First-principles data

compound & case & functional & remark & result \\
\hline
reaction Cu(hfac)(cod)* → Cu(cyclo[CCH2CH2CHCHCH2CH2CH])(hfac)* + H* on Al-terminated θ-CuAl2(001) precovered with 1.6 hfac per nm² & 1.83 nm² cell, cod: 1,5-cyclooctadiene, hfac: hexafluoroacetylacetonate & r2SCAN+rVV10//rev-vdW-DF2 & the same calculation in rev-vdW-DF2 missed its lab check on clean surfaces' barriers; the surface itself rearranges; the layer rearranges into a higher form than its reference, and a lower one may exist; an adsorbed state may be short-lived; it may split as it lands; the barrier may be far too high, as the path may not begin at the reactant's lowest pose & forward activation barrier from the adsorbed reactant 1.59 eV \\
the reaction CH2C* → CH2* + C* on Al/Ru-terminated RuAl(110) & - & optB88-vdW//rev-vdW-DF2 & the same calculation in rev-vdW-DF2 missed its lab check & forward activation barrier from the adsorbed reactant 1.65 eV \\
the reaction CHC(O)CHC(O)O* → CC(O)CHC(O)O* + H* on Rh(100) & - & RPBE//rev-vdW-DF2 & - & forward activation barrier from the adsorbed reactant 0.69 eV \\
dissociation of adsorbed Hf(NH₃)Br₃ into adsorbed Hf(NH₃)Br₂ and Br on the Hf/N-terminated HfN(100) surface & - & r2SCAN+rVV10//rev-vdW-DF2 & the same calculation in rev-vdW-DF2 missed its lab check & forward activation barrier from the adsorbed reactant 0.29 eV \\
SiClCH₃* → CH₃* + SiCl* on the Ni/Si-terminated NiSi(010) surface (b < a < c) & - & RPBE//rev-vdW-DF2 & - & forward activation barrier from the adsorbed reactant 0.81 eV \\
the reaction Al(iPr-amd)(CH3)* → Al(CH3)* + iPr-amd* on Co(0001) & iPr-amd: N,N'-diisopropylacetamidinate & rev-vdW-DF2 & this method missed its lab check & forward activation barrier from the adsorbed reactant 0.50 eV \\
NbSi₂(10-12) surface reaction SiHCl₃* → SiCl₃* + H* (Si-terminated slab, 13.7 at./nm² of preadsorbed Si) & simulation cell of 1.53 nm² in the surface plane & optB88-vdW//rev-vdW-DF2 & the same calculation in rev-vdW-DF2 missed its lab check on clean surfaces' barriers; the layer has a lower arrangement that the search missed; the surface itself rearranges & forward activation barrier from the adsorbed reactant 0.66 eV; ETS relative to the gas-phase reactant 0.05 eV \\
the reaction MoO2F2* → MoOF2* + O* on Mo(110) precovered with 14.3 Al per nm² & 1.12 nm² cell & RPBE//rev-vdW-DF2 & an adsorbed state may be short-lived; it may split as it lands & forward activation barrier from the adsorbed reactant 0.36 eV \\
elementary step SiHCl₃* → SiHCl₂* + Cl* on Si-terminated WSi₂(112) (tetragonal phase) at an initial Cl* coverage of 8.0 nm⁻² & simulation cell of 1.24 nm² in the surface plane & RPBE//rev-vdW-DF2 & the surface itself rearranges; the layer rearranges into a lower form than its reference; the layer has a lower arrangement that the search missed; counts from the reactant's rearranged layer; the top may be too high, as its layer is in a higher form than the reactant's; may include a further rebuilding of the surface; the reactant is unbound in this method, so this means little & forward activation barrier from the adsorbed reactant 4.83 eV \\
reaction Si3H8* → SiH3SiH2* + SiH3* on Si-terminated PtSi(011) (axes b < a < c) precovered with 5.1 F per nm² & simulation cell of 1.58 nm² in the surface plane & rev-vdW-DF2 & this method missed its lab check on clean surfaces' barriers; it may split as it lands; the barrier may be too high, as the path starts above the reactants' lowest state; the surface itself rearranges; the layer rearranges into a higher form than its reference, and a lower one may exist & forward activation barrier from the adsorbed reactant 3.45 eV \\
reaction CH₃CH₂OH* → CH₃CH₂O* + H* on Ir(111) precovered with 1.9 hfac per nm² & 1.61 nm² cell, hfac: hexafluoroacetylacetonate & rev-vdW-DF2 & this method missed its lab check on clean surfaces' barriers & forward activation barrier from the adsorbed reactant 1.04 eV; reverse activation energy relative to the separately adsorbed products 0.51 eV \\
the reaction Ru(CH2CHCHCH2)(PhEt)* → Ru(CH2CHCHCH)(PhEt)* + H* on Ru(0001) precovered with 0.6 PhEt per nm² & 1.59 nm² cell, PhEt: ethylbenzene & rev-vdW-DF2 & this method missed its lab check on clean surfaces' barriers; a bond is so stretched that an adsorbate may be little more than its pieces & forward activation barrier from the adsorbed reactant 0.21 eV \\
SiH₂Cl₂* dissociation to SiH₂Cl* + Cl* on the Co/Si termination of CoSi(100), Cp-precovered at 1.9 nm⁻² & simulation cell of 1.56 nm² in the surface plane & RPBE//rev-vdW-DF2 & the barrier may be too high, as the path starts above the reactants' lowest state & forward activation barrier from the adsorbed reactant 0.50 eV; reverse activation energy relative to the separately adsorbed products 0.52 eV; ETS relative to the gas-phase reactant -0.26 eV \\
dissociation step *CH₃N(CH)CH₂ → *CH₃NCH₂ + *CH on the (111) facet of Pt & - & RPBE//rev-vdW-DF2 & - & forward activation barrier from the adsorbed reactant 1.60 eV \\
reaction Ni(tmeda)* → Ni* + tmeda* on Al-terminated NiAl(100) & tmeda: tetramethylethylenediamine & optB88-vdW//rev-vdW-DF2 & the same calculation in rev-vdW-DF2 missed its lab check & forward activation barrier from the adsorbed reactant 0.78 eV \\
dissociation of adsorbed SiH₂Cl₂ into SiH₂Cl* and Cl* on Si-terminated NiSi₂(111) bearing 1.7 PF₃ per nm² & simulation cell of 1.15 nm² in the surface plane & rev-vdW-DF2 & this method missed its lab check on clean surfaces' barriers; an adsorbed state may be short-lived; only an estimate, as no saddle converged & forward activation barrier from the adsorbed reactant 0.50 eV; reverse activation energy relative to the separately adsorbed products 1.53 eV \\
the reaction Rh(PF3)2* → Rh(PF3)* + PF3* on Si-terminated MnP-type RhSi(011) (axes b < a < c) precovered with 12.6 Si per nm² & 1.58 nm² cell & RPBE//rev-vdW-DF2 & the barrier may be too high, as the path starts above the reactants' lowest state; the search may have missed a lower arrangement of the layer & forward activation barrier from the adsorbed reactant 0.94 eV; reverse activation energy relative to the separately adsorbed products 0.92 eV; coverage-induced shift of the transition-state energy from its clean-surface value, both relative to the gas phase -0.54 eV \\
N(CH₃)₂ elimination from surface-bound Al(N(CH₃)₂)3F, giving adsorbed Al(N(CH₃)₂)2F and adsorbed N(CH₃)₂, on Al-terminated D023 ZrAl₃(110) & - & rev-vdW-DF2 & this method missed its lab check & forward activation barrier from the adsorbed reactant 0.34 eV \\
elementary step AlFI₂* + * → AlI₂* + F* on Ni₂Al₃(10-11) with Al termination & - & rev-vdW-DF2 & this method missed its lab check & forward activation barrier from the adsorbed reactant 0.55 eV; ETS relative to the gas-phase reactant -2.23 eV \\
SiCl₄* → SiCl₃* + Cl* step on Ni-terminated δ-Ni₂Si(100), indexed with b < a < c, at an O precoverage of 7.6 nm⁻² & simulation cell of 1.05 nm² in the surface plane & RPBE//rev-vdW-DF2 & the surface itself rearranges; the layer rearranges into a lower form than its reference; the layer has a lower arrangement that the search missed; counts from the reactant's rearranged layer; may include a further rebuilding of the surface; the reactant is unbound in this method, so this means little & forward activation barrier from the adsorbed reactant 0.84 eV \\
reaction Co(EtCp)2* → Co(cyclo[C(CHCH3)CHCHCHCH])(EtCp)* + H* on Si-terminated CoSi2(111) precovered with 5.4 Cl per nm² & simulation cell of 1.49 nm² in the surface plane & RPBE//rev-vdW-DF2 & includes a transfer of charge that depends on the cell, and is probably overstated & forward activation barrier from the adsorbed reactant 1.47 eV \\
reaction Ta((CH3)3CN)(N(CH3)2)(NH2)* → Ta((CH3)3CN)(HN(CH3)2)(NH)* on N-terminated ε-TaN(10-11) & - & optB88-vdW//rev-vdW-DF2 & the same calculation in rev-vdW-DF2 missed its lab check & forward activation barrier from the adsorbed reactant 1.55 eV \\
the reaction MoO2Cl2* → MoO2Cl* + Cl* on Si-terminated Mo3Si(110) precovered with 14.8 H per nm² & 1.35 nm² cell & optB88-vdW//rev-vdW-DF2 & the same calculation in rev-vdW-DF2 missed its lab check on clean surfaces' barriers; the layer rearranges into a higher form than its reference, and a lower one may exist; an adsorbed state may be short-lived & forward activation barrier from the adsorbed reactant 0.49 eV \\
reaction SiH₃CH₃* → CH₃* + SiH₃* on Si-terminated C54-TiSi₂(111) precovered with 1.7 C₆H₆ per nm² & simulation cell of 1.82 nm² in the surface plane & r2SCAN+rVV10//rev-vdW-DF2 & the same calculation in rev-vdW-DF2 missed its lab check on clean surfaces' barriers; an adsorbed state may be short-lived & forward activation barrier from the adsorbed reactant 0.85 eV \\
reaction TiCpCl3* → TiCpCl2* + Cl* on Al-terminated γ-TiAl(110) precovered with 5.8 C2H5 per nm² & simulation cell of 1.37 nm² in the surface plane & RPBE//rev-vdW-DF2 & the surface itself rearranges; the layer rearranges into a higher form than its reference, and a lower one may exist; may include a further rebuilding of the surface; a lower path, on which other bonds change too, may exist; the reactant is unbound in this method, so this means little & forward activation barrier from the adsorbed reactant 2.15 eV \\
the reaction SiBr3I* → SiBr3* + I* on Si-terminated Mo5Si3(110) & - & rev-vdW-DF2 & this method missed its lab check; DFT didn't follow the whole path & forward activation barrier from the adsorbed reactant 0.10 eV; ETS relative to the gas-phase reactant -0.69 eV \\
PF* → F* + P* on tetragonal MoSi₂(110) (Mo/Si-terminated) & - & optB88-vdW//rev-vdW-DF2 & the same calculation in rev-vdW-DF2 missed its lab check; the saddle is mainly another motion than the bond's breaking & forward activation barrier from the adsorbed reactant 0.15 eV \\
surface reaction cyclo[CH(SiCl)CHCHCHCH](ads) → Cp(ads) + SiCl(ads) on Si-terminated HfSi(210) (b < c < a setting) & - & rev-vdW-DF2 & this method missed its lab check; the saddle has no imaginary mode on a rigid slab & forward activation barrier from the adsorbed reactant 0.59 eV \\
the reaction C2H5* → CH3* + CH2* on Al/Cu-terminated η2-CuAl(001) (axes b < c < a) & - & rev-vdW-DF2 & this method missed its lab check & forward activation barrier from the adsorbed reactant 2.33 eV \\
surface reaction IrF₆(ads) → IrF₅(ads) + F(ads) on Al/Ir-terminated IrAl(110) with 15.6 Ir adatoms per nm² & simulation cell of 1.02 nm² in the surface plane & optB88-vdW//rev-vdW-DF2 & the same calculation in rev-vdW-DF2 missed its lab check on clean surfaces' barriers; DFT didn't follow the whole path & forward activation barrier from the adsorbed reactant 0.59 eV; ETS relative to the gas-phase reactant -2.14 eV; coverage-induced shift of the transition-state energy from its clean-surface value, both relative to the gas phase 2.53 eV \\